DFT results

Calculations on Al(CH3CH(CH2)CH3)2(dmap) adsorbed on Al/Cu-terminated η2-CuAl(001) (axes b < c < a) (dmap: 1-dimethylamino-2-propoxide) with r²SCAN+rVV10//rev-vdW-DF2 (remark: the same calculation in rev-vdW-DF2 missed its lab check) yield an adsorption energy E_ads (negative = bound) of -2.52 eV and an E_form (ref. Al(s), CH4(g), H2O(g), NH3(g), H2(g)) of 6.68 eV.
Calculations on diffusion of scandium-site hafnium via scandium vacancies in cubic scandium oxide (path: the lowest for long-range travel, charge -2) with DFT-PBEsol (remark: not checked against measurements) yield a lowest eigenvalue of the saddle-point elastic dipole tensor relative to the orientation-averaged ground state (positive for lattice expansion) of -16.6 eV, a second-largest eigenvalue of the migration dipole tensor P_sad − ⟨P_gs⟩, ground state averaged over its orientations, positive sign for dilation of -1.1 eV and a highest principal value of the activation elastic dipole tensor (saddle point minus orientation-averaged ground state, positive for expansion) of 4.5 eV.
With optB86b-vdW on r²SCAN geometries, we obtain for vacancy-mediated migration of vanadium in titanium disilicide (Cmcm) (replacing titanium, paired with a titanium vacancy, with a < c < b) (remark: not checked against measurements; an upper bound; activation energies built on it missed their lab check) a migration energy along [001] of 4.71 eV, an upper-bound migration barrier for diffusion in the (010) plane of 5.32 eV, an upper bound on the migration barrier for three-dimensional diffusion of 6.39 eV and an energy of the highest solute–vacancy exchange transition state above the lowest-energy solute–vacancy pair of 4.59 eV.
With DFT-PBEsol, we obtain for the band of the Al-C stretch of CH3 bonded to Al and Ru (mixed with the Al-O stretch of O bonded to Al and three Ru; the higher in wavenumber of 2 such; one mode per cell) at the reacting site after the step AlMe3 → AlMe2* + Me* on Ru(0001), with a quarter layer of O in hcp hollows (2×2) (1.0 nm² supercell) (remark: the product may have lower forms) an average length of the bonds undergoing the stretching vibration of 2.010 Å.
With HISS, we obtain for the Ca_Ga substitutional defect near the Al2O3/GaN(0001) interface (Al2O3/GaN interface 1, gallium-polar (0001) orientation of the GaN, 3.3 Å into the GaN) (remark: one site in one model; shallow levels aren't counted) an equilibrium charge state with E_F = E_VBM of GaN of 1 e and a thermodynamically stable charge state at E_F = E_CBM in GaN of -1 e.
With LAK on r²SCAN geometries, we obtain for an In atom (with a share of the trapped electrons; neighbours O at 2.10, 2.20, 2.25 and 2.63 Å; nearest metal In at 2.83 Å; 4.36 Å from the defect) at interstitial H (charge -1; as a hydroxyl; nearest metals Zn at 2.5 Å, Zn at 2.6 Å, In at 2.8 Å, Ga at 2.9 Å and Zn at 3.1 Å) in amorphous InGaZnO4 of low density (5.24 g/cm³) (remark: such values missed their lab check, which had only other elements; a learned potential made the glass; the structure isn't a minimum in HSE06; metals trap two of the electrons, and in HSE06 such forms are almost never as stable as charge +1) a ¹¹⁵In quadrupolar coupling constant C_Q of -373 MHz and an electric field gradient asymmetry parameter of 0.72.
Calculations on a carbon antisite on the silicon site complexed with a boron atom occupying a silicon lattice site in 3C-silicon carbide (F-43m) (3C host, defect with charge 0 and Cs point-group symmetry) with PBEsol at r²SCAN's lattice yield a shortest C–C bond length at the defect of 1.578 Å and an average distance between the defect B atom and 3 neighboring C atoms of 1.651 Å.
With r²SCAN+rVV10//rev-vdW-DF2, we obtain for CH3CH(CH3)OH* → CH3C(CH3)OH* + H* on Cp-precovered Ir(111) (1.9 Cp/nm²) (1.61 nm² surface supercell) (remark: the same calculation in rev-vdW-DF2 missed its lab check on clean surfaces' barriers; the layer has a lower arrangement that the search missed; any barrier to entering the layer is left out) an energy of the activated complex relative to the reactant in the gas phase of -0.07 eV.
Calculations on N on O's site next to a vacancy of La in hexagonal La2O3 (P-3m1) (charge -3, spin 1/2, on the O site with 6 La at a mean 2.73 Å, about C1 symmetry, nucleus: La with 6 O at 2.37 to 2.78 Å and 1 N at 2.42 Å, 2.42 Å from the atom with the most spin) with DFT-HSE06 (remark: the isotropic part lacks core polarization) yield a ¹³⁹La A-tensor principal component (smallest in magnitude) of 203 MHz, a lanthanum-139 principal hyperfine constant A_2 (second largest in magnitude) of 203 MHz and a ¹³⁹La A-tensor principal component (largest in magnitude) of 400 MHz.
Calculations on a calcium atom occupying an aluminum lattice site complexed with a carbon atom occupying an aluminum lattice site in α-alumina (charge -1, spin 1/2, about C1 symmetry, nucleus: Ca with 6 O at 2.06 to 2.37 Å, part of the defect, 3.18 Å from the atom with the most spin) with PBEsol on HSE06 geometries yield a quadrupole coupling constant e²qQ/h of ⁴³Ca of -4.23 MHz and a spin-up minus spin-down electron count in the atom's Voronoi cell of 0.004 electrons.
With DFT-r2SCAN, we obtain for a Zn atom (bonded to 4 O; to 5 O without the defect; 2.27 Å from the defect) at an O vacancy holding one H (charge -1; as H on metal; the missing O was bonded to 2 Ga and 2 Zn; nearest metals Zn at 1.3 Å, Ga at 1.9 Å, Ga at 2.4 Å, Zn at 2.5 Å and Zn at 2.9 Å) in amorphous oxide with a metal composition of In:Ga:Zn = 1:1:4 (remark: such values missed their lab check; a learned potential made the glass; metals trap two of the electrons, and in HSE06 such forms are almost never as stable as charge +1) a zinc-67 quadrupolar coupling C_Q of 14.0 MHz and an electric field gradient asymmetry parameter of 0.56.
Calculations on the reaction Si-O + HBr → Si-Br + H-O of one molecule with one Si-O bond in SiCO glass without hydrogen (carbon content 9 at.%, represented by Si42C10O64) (post-reaction configuration for one bond chosen for a low-lying saddle point, originally 1.65 Å long, with target Si attached to 3 O and 1 C and departing O to 2 Si at 92° relative to the bond) with r²SCAN+rVV10 (remark: the glass is a bond-switching model) yield a distance between the attacked Si and the leaving O of 2.71 Å, an interatomic distance from the attacked Si center to the Br of the reacting molecule of 2.24 Å, a separation of the migrating hydrogen from the molecule-derived bromine of 2.76 Å and a leaving O–transferred H separation of 0.96 Å.